DFT results

Task: estimate the GGA-PBEsol result for the (11-20) surface of MgCdTe2 (P3m1) (6.9 Å film).
Answer: surface energy 0.31 J/m²

Task: estimate the r²SCAN result for the FeCoSi4 (11-20) surface (R-3m) (film thickness 7.6 Å) (remark: doubtful).
Answer: surface energy 1.80 J/m²